Simulation summary

[r²SCAN] low-density amorphous structure of InGaZnO4 at 4.75 grams per cubic centimetre, nearest metal to an H on metal at an O vacancy holding one H (charge -1; with two electrons trapped on metals) (remark: such values missed their lab check; a learned potential made the glass; most sites may ionize in a larger cell; some sites include a lasting rearrangement of the glass; most sites are probably less stable than at charge +1): mean absolute ⁷¹Ga NQCC (C_Q) across 17 sites where that atom is Ga = 16.9 MHz, minimum magnitude of C_Q(⁷¹Ga) over 17 such Ga sites = 7.6 MHz, maximum magnitude of C_Q(⁷¹Ga) over 17 such Ga sites = 30.3 MHz, 1σ spread of the ⁷¹Ga NQCC (C_Q, absolute value) across 17 Ga-occupied sites = 7.0 MHz
[ωB97X-D3(BJ)] pre-reactive complex for the protonolysis reaction Ga(CH3)(OH)2 + H2O → Ga(OH)3 + CH4 in the gas phase, singlet: S_rel (298 K, 1 bar, separated reactants as zero) = -136.5 J/(mol K), Hirshfeld partial charge summed over the first reactant's atoms = -0.17 e
[transition-state theory on rev-vdW-DF2//r2SCAN+rVV10] amorphous Si2N2O with 1.7 NH2, 3.4 OH and 3.4 NH per nm², etch step (*NH)2(*O)Si(OH) + HF(g) → (*NH)2SiF(OH) + *OH (HF breaking the Si-O back bond), at the Si that starts bonded to O at 1.62, O at 1.66, N at 1.70 and N at 1.73 Å, whose 1.66 Å bond breaks, 1.18 nm² cell (remark: r2SCAN+rVV10 missed its lab check on barriers; a higher saddle may lie on the way; its edge-sharing tetrahedra may be unusually reactive; one patch of a glass that a learned potential made; one site of one small amorphous model; the surface is metastable, as it has a lower form): log10 of the reaction rate per free site in s⁻¹ from the gas phase at 1 Torr and 250 °C = -6.2, log10 of the reaction rate per free site in s⁻¹ from the gas phase at 1 Torr and 600 °C = -2.6, log10 of the rate constant in s⁻¹ for reaction from the adsorbed state at 25 °C = -17.0, log10 of the rate constant in s⁻¹ for reaction from the adsorbed state at 250 °C = -4.1, log10 of the rate constant in s⁻¹ for reaction from the adsorbed state at 600 °C = 2.7
[RPBE-D3//r2SCAN+rVV10] fluorinated α-Al2O3(0001) (5.1 nm⁻² terminal F, 5.1 nm⁻² bridging F) with adsorbed CF2, coverage 0.73 per nm², intact (remark: not checked against measurements): binding energy to the surface (negative if bound) = -0.80 eV
[GGA-PBEsol] diffusion of the pair of substitutional Cu and a vacancy on Al sites along the coincidence interface of Al3Sc(111) with Ti-terminated TiN(111), matched at 1:4 surface cells, rotated by 0°, TiN strained by -3.4% and -3.4% (remark: the same calculation in r2SCAN missed its lab check; an idealized interface): Em along [10-1] = 1.15 eV, Em along [-12-1] = 1.15 eV, excess migration barrier over bulk for the easiest direction = -0.01 eV, migration barrier in the easiest direction minus the bulk's, plus the segregation energy = 0.47 eV
[LAK on r2SCAN geometries] a-InGaZnO (In:Ga:Zn = 3:2:1), In atom (bonded to 6 O at 2.03 to 2.48 Å), defect-free, quenched sample 5 (remark: such values missed their lab check, which had only other elements; a learned potential made the glass): quadrupole coupling constant C_Q of ¹¹⁵In = 297 MHz
[r²SCAN] amorphous Ga-Zn-O with Ga:Zn = 1:2, O atom (bonded to 2 Ga and 2 Zn; 3.75 Å from the defect) at an O vacancy (charge +2; the missing O was bonded to 4 Zn; nearest metals Zn at 2.4 Å, Zn at 2.5 Å, Zn at 2.7 Å, Zn at 2.8 Å and Zn at 3.2 Å) (remark: not checked against measurements; a learned potential made the glass; without the cell's charged background, about 0.2 eV higher per unit of positive charge; with the core hole its sign may differ): initial-state chemical shift of the O 1s binding energy from its mean in the defect-free film = 0.17 eV, initial-state contribution to the O 1s binding energy shift, referenced to the same atom with no defect present = 0.08 eV
[ωB97M-V/C-PCM//B3LYP-D4 with no outer waters] binding of neutral C3H4O4 to [Mo(OH)4(H2O)2] in water yielding [MoO(C3H2O4)(H2O)3] and 2 H2O, ligand, in any protonation state: malonate (remark: not checked against measurements, and ωB97M-V/SMD's mean absolute error on binding constants is 9.3 log units): common logarithm of the reaction equilibrium constant at 25 °C = 10.5
[HSE06-D3(BJ)//r2SCAN+rVV10] bare bixbyite In2O3(111), etch step (*Cl)2(*O)2(*OH)InCl → the surface without it + InCl3(g) (InCl3 leaving; once the site has reacted with 3 HCl), 1.78 nm² cell (remark: not checked against measurements; a higher saddle may lie on the way; it's only for a move to another site; other bonds change too; the saddle covers only part of the step; the saddle may be that of another motion): activation energy relative to an intermediate = 1.13 eV, reverse activation energy relative to the adsorbed products = 0.98 eV, ΔE_overall (maximum of later-state minus earlier-state energy, incl. desorption) = 3.03 eV
[rev-vdW-DF2//r2SCAN+rVV10] bare InAs(110), reaction GaCH3(g) → GaCH3* (adsorption of a growth species), 1.57 nm² cell (remark: not checked against measurements): adsorption energy Ead (more negative means stronger binding) = -1.46 eV
[HSE06 ΔSCF on r2SCAN geometries] AlN (aluminum nitride), Ga(Al)-S(N) complex, charge -1, atom: Al with 3 N at 1.85 to 1.86 Å and 1 S at 2.21 Å, 2.2 Å from the defect (remark: such values missed their lab check, which had only other elements): Al 2p core-level binding energy shift from the defect-free crystal = -0.15 eV
[r2SCAN ΔSCF] a-InGaZnO (In:Ga:Zn = 1:3:2), metal atom (of those within 4 Å) whose 1s level changes most at an O vacancy (charge +2) (remark: not checked against measurements; a learned potential made the glass; without the cell's charged background, about 0.2 eV higher per unit of positive charge; some sites include a lasting rearrangement of the glass): Ga 2p core-level shift (CLS) averaged over 14 Ga sites and referenced to the mean Ga binding energy in the defect-free film = 0.56 eV, Ga 2p binding energy minus its mean value in the defect-free film (minimum over 14 Ga sites) = 0.16 eV, highest gallium 2p binding-energy shift among the 14 sites occupied by gallium, with that element's mean in the defect-free film taken as zero = 0.84 eV, In 3d core-level shift (CLS) averaged over 6 In sites and referenced to the mean In binding energy in the defect-free film = 0.31 eV, In 3d binding energy minus its mean value in the defect-free film (minimum over 6 In sites) = -0.46 eV, highest indium 3d binding-energy shift among the 6 sites occupied by indium, with that element's mean in the defect-free film taken as zero = 0.81 eV
[harmonic transition-state theory on RPBE//rev-vdW-DF2] (CH3)3CN ligand dissociation Mo((CH3)3CN)2Cl2* → Mo((CH3)3CN)Cl2* + (CH3)3CN* on molybdenum(110) at an O precoverage of 11.4 nm⁻², 1.75 nm² cell (remark: the layer has a lower arrangement that the search missed; the layer rearranges into a higher form than its reference, and a lower one may exist; may be too fast, as any rise to the separated fragments isn't counted): decadic logarithm of the reactive sticking coefficient at 300 °C in the absence of blocking by the layer = -36.0
[RPBE//rev-vdW-DF2] surface dissociation step HfHCl2* + * → HfHCl* + Cl* on Hf/N-terminated HfN(100): activation energy from the adsorbed reactant = 0.69 eV
[ωB97M-V/SMD//B3LYP-D4] first intermediate in the aqueous cleavage of the Si-N bond of Si(NH2)F2-NHSiH3 (a cluster model of silicon nitride) by F⁻ with NH4⁺, 3 further explicit waters, etchant at 1 mol/L, its parts already together, associative path; at this point: adduct: Wiberg bond order (WBO) of the silicon–nitrogen bond to the leaving group = 0.77, charge of the central Si in Knizia's intrinsic atomic orbital scheme = 1.90 e, IAO partial charge of the leaving nitrogen atom = -1.19 e
[HSE06 on r2SCAN+rVV10 geometries] La-substituted polar orthorhombic HfO2 with La on 6.25% of cation sites and 1.56% of the O sites vacant to compensate it, (111) film at +1% biaxial strain, one quasi-random Hf30La2O63 cell, lowest unconstrained path found for polarization reversal in 32 formula units (remark: not checked against measurements): polarization switching barrier = 59.7 meV per formula unit
[ωB97M-V/SMD//B3LYP-D4 with no outer waters] the aqueous equilibrium [Ce(H2O)8]³⁺ + NO3⁻ ⇌ [Ce(NO3)(H2O)7]²⁺ + H2O, ligand, in any protonation state: nitrate (remark: this method missed its lab check; the method's mean absolute error on like measurements is 9.3 log units): decadic logarithm of the complexation constant at 25 °C = 3.3, standard Gibbs free energy of reaction at 25 °C = -18.9 kJ/mol
[HSE06 ΔSCF on r2SCAN geometries] amorphous In-Ga oxide (In:Ga = 2:1), In atom (with a share of the trapped electrons; neighbours O at 2.21, 2.25, 2.31, 2.35 and 2.40 Å; nearest metal In at 2.84 Å; 5.91 Å from the defect) at interstitial H (charge -1; as a hydroxyl; nearest metals In at 2.5 Å, In at 2.6 Å, In at 2.7 Å, Ga at 2.8 Å and Ga at 3.1 Å) (remark: not checked against measurements; a learned potential made the glass; metals trap two of the electrons, and in HSE06 such forms are almost never as stable as charge +1; includes a lasting rearrangement of the glass; without the cell's charged background, about 0.2 eV higher per unit of positive charge): ΔBE(In 3d) relative to the In mean in the defect-free film = -0.36 eV
[rev-vdW-DF2] Ni(111) with adsorbed CH3N(C)CH2C(CH3)O: closest C(ads)–Ni(surf) contact = 1.82 angstrom, closest O(ads)–Ni(surf) contact = 1.94 angstrom, length of the longest C-N bond within the adsorbed species = 1.47 angstrom, maximum C–C bond distance in the adsorbate = 1.56 angstrom, d(C–O) in the adsorbate = 1.37 angstrom
[LAK on r2SCAN geometries] amorphous In-Ga-Zn oxide (In:Ga:Zn = 1:2:1), In atom (with a share of the trapped electrons; neighbours O at 2.12, 2.15, 2.18 and 2.44 Å; nearest metal In at 2.84 Å; 4.49 Å from the defect) at interstitial H (charge -1; as a hydroxyl; nearest metals Ga at 2.3 Å, Ga at 2.3 Å, Zn at 2.8 Å, Zn at 3.0 Å and In at 3.0 Å) (remark: such values missed their lab check, which had only other elements; a learned potential made the glass; metals trap two of the electrons, and in HSE06 such forms are almost never as stable as charge +1; includes a lasting rearrangement of the glass): quadrupole coupling constant C_Q of ¹¹⁵In = 398 MHz, EFG asymmetry parameter η = 0.06
[r²SCAN] missing Si atom near the Al2O3/4H-SiC(0001) interface, 4.0 Å into the 4H-SiC from interface 2, the C face, (000-1), of 4H-SiC against Al2O3, at a site bonded to 4 C (remark: one site in one model; a metastable level in HSE06; the defect moves or rebonds away from this site; includes a wider rearrangement of the stack; involves a charge that breaks a bond of the interface's own; a broken-symmetry spin state; the same calculation in HSE06 missed its lab check): thermodynamic transition level ε(0/-1) relative to the 4H-SiC valence band maximum = 1.55 eV
[LAK on r2SCAN geometries] amorphous In-Ga-O with In:Ga = 3:1, O atom (bonded to 4 In at 2.18 to 2.26 Å), defect-free, quenched sample 5 (remark: such values missed their lab check; a learned potential made the glass): ¹⁷O QCC (C_Q) = -2.55 MHz
[r2SCAN+rVV10] wz-AlN:Zn,Ti with 8.33% Zn and 8.33% Ti as percentages of all cation sites, (0001) film at -1% biaxial strain, one quasi-random Al40Zn4Ti4N48 cell, lowest unconstrained path found for polarization reversal in 48 formula units (remark: not checked against measurements): polarization switching barrier = 87.7 meV per formula unit
[binary-encounter-Bethe (BEB) theory on G0W0 levels//ωB97X-D3(BJ)] gaseous Mo(allyl)(CO)2, name: (allyl)dicarbonylmolybdenum (remark: not checked against measurements; a ground state's spin is unsure): Maxwellian electron-impact ionization rate coefficient at Te = 2 eV = 1.5e-15 m³/s, Maxwellian electron-impact ionization rate coefficient at Te = 3 eV = 8.1e-15 m³/s, Maxwellian electron-impact ionization rate coefficient at Te = 5 eV = 3.9e-14 m³/s, Maxwellian electron-impact ionization rate coefficient at Te = 10 eV = 1.7e-13 m³/s
[ωB97M-V/SMD//B3LYP-D4 with no outer waters] [Hf(C6H5O3)(OH)3(H2O)](aq), distorted octahedral, singlet, ligand bound by 1 carbonyl O and 1 phenolic O; ligand, in any protonation state: maltolate: intrinsic atomic orbital (IAO) charge of the Hf atom = 1.71 e, intrinsic atomic orbital charge on the maltolate ligand = -0.41 e, mean IAO partial charge on the OH ligands = -0.49 e, sum of IAO atomic charges over the coordinated water molecule = 0.17 e, intrinsic atomic orbital (IAO) charge of the most positive hydrogen = 0.437 e
[r2SCAN+rVV10//rev-vdW-DF2] CH2CCC adsorbate on the Ni/Si-terminated NiSi(111) slab with a pre-existing Si adlayer of 13.0 atoms nm⁻², 1.16 nm² cell (remark: the same calculation in rev-vdW-DF2 missed its lab check on clean surfaces; the surface itself rearranges; the clean surface was searched harder than the layer): change in adsorption energy relative to the clean surface (positive = weaker binding) = 1.55 eV
[HSE] vacant O site near the boundary between SiO2 and GaN(1-100), 4.5 Å into the amorphous SiO2 from interface 1, at a site bonded to 2 Si (remark: one site in one model; a metastable level; not converged with the cell's size; this method missed its lab check): thermodynamic charge transition level ε(+2/+1) referenced to the GaN valence band maximum = 1.47 eV, energy from the +2/+1 defect transition level up to the GaN CBM = 1.74 eV, +2/+1 CTL referenced to the VBM of amorphous SiO2 = 2.51 eV, (+2/+1) charge transition level below the CBM of amorphous SiO2 = 4.96 eV
[r2SCAN+rVV10] zinc blende BeO, stress-free (remark: the same calculation in HSE06 missed its lab check): calculated bandgap = 7.73 eV
[HSE] ordered Mg0.125Zn0.875Se (F-43m), O(Se), an ordered alloy, on the 16e site with 3 Zn + 1 Mg neighbours at a mean 2.47 Å, with the pure elements as reservoirs (remark: not checked against measurements): defect formation energy at mid-gap = -0.88 eV, defect charge state q (EF at midgap) = 0.00 e, ΔEf(q = 0) with the Fermi energy at the VBM = -0.88 eV
[HISS + transition-state theory with r2SCAN prefactors] H_i in a-In-Ga-Zn-O (In:Ga:Zn = 2:2:1), mean over samples (remark: a learned potential made the glass; the activation energy is too high, to judge by measurements): log10 diffusion coefficient (cm²/s) of the defect with charge +1 at T = 100 °C = -18.9, log10 diffusion coefficient (cm²/s) of the defect with charge +1 at T = 200 °C = -15.2, log10 diffusion coefficient (cm²/s) of the defect with charge +1 at T = 300 °C = -12.8, log10 diffusion coefficient (cm²/s) of the defect with charge +1 at T = 400 °C = -11.0
[ωB97M-V/SMD//B3LYP-D4 with 12 explicit outer waters] aqueous complex formation ([Bi(C2H3O2)(H2O)6]^2+ + C2H3O2^- = [Bi(C2H3O2)2(H2O)5]^+ + H2O), ligand, in any protonation state: acetate (remark: this method missed its lab check; the method's mean absolute error on like measurements is 2.5 log units; a structure keeps a stray imaginary mode): decadic logarithm of the complexation constant at 25 °C = 5.1, standard Gibbs free energy of reaction at 25 °C = -28.9 kJ/mol
[ωB97M-V without VV10//ωB97X-D3(BJ)] gaseous V(tBu)Cl3, name: (tert-butyl)trichlorovanadium: permanent electric dipole moment = 4.68 D